Calculated properties

rev-vdW-DF2 gives the Cu_Si defect 0.7 Å beneath the Si/Ti-terminated (210) surface of TiSi (axes b < c < a) a height of Cu above the clean surface's top atoms of -0.82 Å, a displacement of Cu from the lattice site of 0.16 Å, a distance from Cu to the nearest Si of 2.36 Å, a distance from Cu to the nearest Ti of 2.53 Å, a Bader charge of Cu of -1.02 e and a largest displacement of a host atom of 0.05 Å.